Computed values

We ran r2SCAN-D4/SMD//B3LYP-D4 with 12 explicit outer waters on the aqueous equilibrium [VO(C2HO4)(OH)(H2O)2]⁺ + C2H2O4 ⇌ [VO(C2HO4)(C2H2O4)(OH)(H2O)2]⁺ (ligand, in any protonation state: oxalate) (remark: not checked against measurements, and ωB97M-V/SMD's mean absolute error on binding constants is 2.5 log units; a species often fell apart among outer waters) and found that its log10 of the equilibrium constant at 25 °C is -3.3.
We ran PBE0-D3(BJ)/SMD//B3LYP-D4 with no outer waters on the ligand-exchange equilibrium [Sb(OH)6]⁻ + H4SiO4 ⇌ [Sb(H3SiO4)(OH)5]⁻ + H2O in water (ligand, in any protonation state: silicate) (remark: not checked against measurements, and ωB97M-V/SMD's mean absolute error on binding constants is 9.3 log units) and found that its log10 of the equilibrium constant at 25 °C is 2.8.
We ran ωB97M-V/SMD//B3LYP-D4 with no outer waters on the substitution step from [Hf(OH)4(H2O)2] + C7H6O3 to [Hf(C7H4O3)(OH)2(H2O)3] + H2O in water (ligand, in any protonation state: salicylate) (remark: not checked against measurements, and ωB97M-V/SMD's mean absolute error on binding constants is 9.3 log units) and found that its log10 of the equilibrium constant at 25 °C is 4.9 and its standard Gibbs energy of reaction at 25 °C is -28.2 kJ/mol.
We ran r2SCAN-D4/SMD//B3LYP-D4 with no outer waters on the substitution step from [Pt(OH)4(H2O)2] + NH3 to [Pt(NH3)(OH)4(H2O)] + H2O in water (remark: not checked against measurements, and ωB97M-V/SMD's mean absolute error on binding constants is 9.3 log units) and found that its log10 of the equilibrium constant at 25 °C is 12.9.
When the substitution step from [Sb(OH)3] + H4SiO4 to [Sb(H3SiO4)(OH)2] + H2O in water (ligand, in any protonation state: silicate) is calculated with ωB97M-V/SMD//B3LYP-D4 with 12 explicit outer waters (remark: not checked against measurements, and ωB97M-V/SMD's mean absolute error on binding constants is 2.5 log units), the log10 of the equilibrium constant at 25 °C is 1.7 and the standard Gibbs energy of reaction at 25 °C is -9.5 kJ/mol.
We ran ωB97M-V/SMD//B3LYP-D4 with no outer waters on the addition of C4H6O5 to [MoO3(OH)]⁻ in water to give [MoO2(C4H4O5)(OH)(H2O)]⁻ (ligand, in any protonation state: L-malate) (remark: not checked against measurements, and ωB97M-V/SMD's mean absolute error on binding constants is 9.3 log units) and found that its log10 of the equilibrium constant at 25 °C is 2.6 and its standard Gibbs energy of reaction at 25 °C is -14.9 kJ/mol.
When the substitution step from [Sn(C2H3O2)(OH)3(H2O)2] + C2H4O2 to [Sn(C2H3O2)2(OH)2(H2O)2] + H2O in water (ligand, in any protonation state: acetate) is calculated with ωB97M-V/SMD//B3LYP-D4 with 12 explicit outer waters plus a DLPNO-CCSD(T) correction found without them (remark: not checked against measurements, and ωB97M-V/SMD's mean absolute error on binding constants is 2.5 log units), the log10 of the equilibrium constant at 25 °C is 0.2.
We ran r2SCAN-D4/SMD//B3LYP-D4 with 12 explicit outer waters on the aqueous ligand exchange reaction [TiO(OH)4]²⁻ + C7H6O3 → [Ti(C7H4O3)(OH)4]²⁻ + H2O (ligand, in any protonation state: salicylate) (remark: not checked against measurements, and ωB97M-V/SMD's mean absolute error on binding constants is 2.5 log units) and found that its log10 of the equilibrium constant at 25 °C is 11.6.
When aqueous [Sb(OH)6]⁻ + C2H2O4 ⇌ [Sb(C2O4)(OH)4]⁻ + 2 H2O (ligand, in any protonation state: oxalate) is calculated with PBE0-D3(BJ)/SMD//B3LYP-D4 with 12 explicit outer waters (remark: not checked against measurements, and ωB97M-V/SMD's mean absolute error on binding constants is 2.5 log units), the log10 of the equilibrium constant at 25 °C is 8.0.
When the aqueous conversion of [Ru(OH)4(H2O)2] and C6H8O7 into [Ru(C6H5O7)(OH)(H2O)2] with elimination of 3 H2O (ligand, in any protonation state: citrate) is calculated with ωB97M-V/C-PCM//B3LYP-D4 with no outer waters (remark: not checked against measurements, and ωB97M-V/SMD's mean absolute error on binding constants is 9.3 log units), the log10 of the equilibrium constant at 25 °C is 15.2.
When the aqueous ligand exchange reaction [Hf(OH)6]²⁻ + C9H7NO → [Hf(C9H6NO)(OH)5]²⁻ + H2O (ligand, in any protonation state: 8-hydroxyquinolinate) is calculated with LC-ωPBE-D3(BJ)/SMD//B3LYP-D4 with no outer waters (remark: not checked against measurements, and ωB97M-V/SMD's mean absolute error on binding constants is 9.3 log units), the log10 of the equilibrium constant at 25 °C is 1.2.
When the aqueous equilibrium [Hf(HPO4)(H2O)6]²⁺ + H3PO4 ⇌ [Hf(H2PO4)2(H2O)6]²⁺ (ligand, in any protonation state: phosphate) is calculated with ωB97M-V/SMD//B3LYP-D4 with 12 explicit outer waters (remark: not checked against measurements, and ωB97M-V/SMD's mean absolute error on binding constants is 2.5 log units), the log10 of the equilibrium constant at 25 °C is 1.3 and the standard Gibbs energy of reaction at 25 °C is -7.6 kJ/mol.